{"formula": "diamond-cubic Ge", "case": "hydrogen–oxygen complex (H_{i}–O_{i}), at the measured lattice, charge +1, C2 symmetry", "xc": "RPBE", "defect bond length d_O-H from a single-k-point calculation in the 64-site supercell [Å]": 0.985}
{"formula": "amorphous Al2O3 with 7.2 OH per nm²", "case": "surface O atom (bonded to H and Al, and to B of the adsorbate; 0.6 Å below the adsorbate-free surface's top heavy atom) beside intact adsorbed BMe3, coverage 0.90 per nm²", "xc": "r2SCAN+rVV10", "remark": "one small patch, and a learned potential made the glass; the surface is metastable, as it has a lower form", "oxygen–hydrogen bond length [Å]": 0.96, "oxygen–aluminum bond length [Å]": 1.85, "substrate–adsorbate bond distance d(O–B) [Å]": 1.64}
{"formula": "bare m-ZrO2(-111) surface", "case": "O atom (bonded to H and C, and to Zr of the surface; donating an H bond to O) of intact adsorbed hexafluoroacetylacetone (enol), surface concentration Γ = 0.75 nm⁻²", "xc": "r2SCAN+rVV10", "remark": "at best metastable, as a reacted form is lower", "oxygen–hydrogen bond length [Å]": 0.98, "oxygen–carbon bond length [Å]": 1.44, "adsorbate–substrate bond distance d(O–Zr) [Å]": 2.49, "H···O hydrogen-bond length (as donor) [Å]": 2.14, "height along the surface normal, measured from the adsorbate-free slab's topmost heavy atom [Å]": 1.5}
{"formula": "α-cristobalite SiO2(101) surface with 4.9 single silanol groups per nm²", "case": "surface O atom (bonded to H and Si, and to Al of the adsorbate; level with the adsorbate-free surface's top heavy atom) beside intact adsorbed Al(OiPr)3, surface concentration Γ = 0.61 nm⁻²", "xc": "r2SCAN+rVV10", "oxygen–hydrogen bond length [Å]": 0.98, "oxygen–silicon bond length [Å]": 1.68, "substrate–adsorbate bond distance d(O–Al) [Å]": 1.92}
{"formula": "hydroxyl-covered monoclinic HfO2(-111) with OH densities of 2.3 nm⁻² (terminal) and 2.3 nm⁻² (bridging)", "case": "surface O atom (bonded to H and 2 Hf, and to Hf of the adsorbate; 0.5 Å below the adsorbate-free surface's top heavy atom) beside reacted HfBr4 (split into Br3Hf (on Hf and O) and Br (on Hf)), surface concentration Γ = 0.76 nm⁻²", "xc": "r2SCAN+rVV10", "remark": "other products may be lower", "oxygen–hydrogen bond length [Å]": 0.97, "O-Hf bond length (min) [Å]": 2.30, "largest bonded O–Hf distance [Å]": 2.38, "substrate–adsorbate bond distance d(O–Hf) [Å]": 2.24}
{"formula": "clean Ir(111) surface", "case": "O atom (in H2O; bonded to 2 H, and to Ir of the surface; donating an H bond to O) of reacted H2O2 (split into H2O (on Ir) and O (on Ir)), surface concentration Γ = 0.98 nm⁻²", "xc": "r2SCAN+rVV10", "remark": "other products may be lower", "oxygen–hydrogen bond length [Å]": 0.97, "adsorbate–substrate bond distance d(O–Ir) [Å]": 2.25, "H···O hydrogen-bond length (as donor) [Å]": 2.25, "height along the surface normal, measured from the adsorbate-free slab's topmost heavy atom [Å]": 2.3}
{"formula": "bare (0001) face of beta-Si3N4", "case": "O atom (bonded to H and C) of intact adsorbed acetic acid, surface concentration Γ = 0.67 nm⁻²", "xc": "r2SCAN+rVV10", "remark": "the surface is metastable, as it has a lower form; at best metastable, as a reacted form is lower", "oxygen–hydrogen bond length [Å]": 0.97, "oxygen–carbon bond length [Å]": 1.38, "height along the surface normal, measured from the adsorbate-free slab's topmost heavy atom [Å]": 1.5}
{"formula": "clean Ta(110) surface", "case": "O atom (bonded to H and C, and to 2 Ta of the surface) of intact adsorbed MeOH, surface concentration Γ = 0.81 nm⁻²", "xc": "r2SCAN+rVV10", "remark": "at best metastable, as a reacted form is lower", "oxygen–hydrogen bond length [Å]": 0.98, "oxygen–carbon bond length [Å]": 1.47, "distance from O to the nearest surface Ta atom [Å]": 2.38, "d_max(O–Ta) to the surface [Å]": 2.40, "height along the surface normal, measured from the adsorbate-free slab's topmost heavy atom [Å]": 1.9}
{"formula": "amorphous Ta2O5 surface with OH at an areal density of 4.7 nm⁻²", "case": "surface O atom (bonded to H and 2 Ta; 1.8 Å below the surface's top heavy atom; one of 2 alike)", "xc": "r2SCAN+rVV10", "remark": "one small patch, and a learned potential made the glass; the surface is metastable, as it has a lower form", "oxygen–hydrogen bond length [Å]": 0.97, "O-Ta bond length (min) [Å]": 2.09, "largest bonded O–Ta distance [Å]": 2.17}
{"formula": "bare, unpassivated (110) NiAl", "case": "O atom (bonded to H and C) of intact adsorbed acetic acid, surface concentration Γ = 1.08 nm⁻²", "xc": "r2SCAN+rVV10", "remark": "at best metastable, as a reacted form is lower", "oxygen–hydrogen bond length [Å]": 1.01, "oxygen–carbon bond length [Å]": 1.30, "height along the surface normal, measured from the adsorbate-free slab's topmost heavy atom [Å]": 2.9}
{"formula": "clean Ru(0001) surface", "case": "O atom (in OH; bonded to H, and to 3 Ru of the surface) of reacted MeSO3H (split into CH3O2S (on Ru) and OH (on Ru)), surface concentration Γ = 0.99 nm⁻²", "xc": "r2SCAN+rVV10", "remark": "other products may be lower", "oxygen–hydrogen bond length [Å]": 0.96, "distance from O to the nearest surface Ru atom [Å]": 2.17, "d_max(O–Ru) to the surface [Å]": 2.22, "height along the surface normal, measured from the adsorbate-free slab's topmost heavy atom [Å]": 1.6}
{"formula": "hydroxylated rutile SnO2(110), with 4.7 terminal OH and 4.7 bridging OH per nm²", "case": "surface O atom (bonded to H and 2 Sn; donating an H bond to O; 0.7 Å below the surface's top heavy atom; one of 6 alike)", "xc": "r2SCAN+rVV10", "oxygen–hydrogen bond length [Å]": 1.00, "O-Sn bond length (min) [Å]": 2.10, "largest bonded O–Sn distance [Å]": 2.11, "H···O hydrogen-bond length (as donor) [Å]": 1.73}
{"formula": "gaseous methanol (MeOH)", "case": "O atom (bonded to H and C), single molecule in vacuum", "xc": "r2SCAN+rVV10", "oxygen–hydrogen bond length [Å]": 0.96, "oxygen–carbon bond length [Å]": 1.42}
{"formula": "hydroxylated wz-ZnO(0001) (5.6 μ-OH nm⁻²)", "case": "surface O atom (bonded to H and 2 Zn; donating an H bond to O; 0.2 Å above the adsorbate-free surface's top heavy atom; one of 2 alike) beside the adsorbed product of the step O-ZnEt* + H2O → O-Zn(OH)* + C2H6 (earlier: ZnEt2 binds at O-H and loses Et as C2H6), surface concentration Γ = 0.92 nm⁻²", "xc": "r2SCAN+rVV10", "remark": "the slab has an unscreened polarization field; the product may have lower forms", "oxygen–hydrogen bond length [Å]": 0.97, "O-Zn bond length (min) [Å]": 2.02, "largest bonded O–Zn distance [Å]": 2.05, "H···O hydrogen-bond length (as donor) [Å]": 2.17}
{"formula": "amorphous InGaZnO4 surface with OH at an areal density of 6.9 nm⁻²", "case": "surface O atom (bonded to H, Ga and Zn, and to Mo of the adsorbate; 0.3 Å below the adsorbate-free surface's top heavy atom) beside intact adsorbed MoO2Cl2, surface concentration Γ = 0.86 nm⁻²", "xc": "r2SCAN+rVV10", "remark": "one small patch, and a learned potential made the glass; the surface is metastable, as it has a lower form; partly dissociated, with a bond stretched by over 18%; at best metastable, as a reacted form is lower; a bond of the surface opens", "oxygen–hydrogen bond length [Å]": 0.97, "oxygen–gallium bond length [Å]": 2.02, "oxygen–zinc bond length [Å]": 2.19, "substrate–adsorbate bond distance d(O–Mo) [Å]": 2.27}
{"formula": "silicon (100) surface (2×1) whose dimers each carry one hydrogen atom and one OH group, with all the groups on the same side of the row", "case": "surface O atom (bonded to 2 H; donating an H bond to F, donating an H bond to O; 1.0 Å above the adsorbate-free surface's top heavy atom) beside reacted XeF2 (split into Xe (with no bond to the surface) and 2 × F (on Si)), surface concentration Γ = 0.85 nm⁻²", "xc": "r2SCAN+rVV10", "remark": "other products may be lower", "oxygen–hydrogen bond length [Å]": 0.96, "H···O hydrogen-bond length (as donor) [Å]": 2.21, "H···F hydrogen-bond length (as donor) [Å]": 2.14}